DFT results

- RbPb2PuBr8 (No. 10): r2SCAN+rVV10 electron effective mass m* 12.00 m_0
- CsHgHF6 (No. 8): DFT (r2SCAN) formation enthalpy -1.7 eV per atom
- K2Li2USe4 (No. 12): r2SCAN+rVV10 mean energy of the filled selenium 4p states measured from the valence band edge -2.56 eV
- Y5Al3C4 (No. 127): DFT (r2SCAN) L* value 70, CIE a* 0.00, color parameter b* 4, colour coordinate C* (CIELAB) 4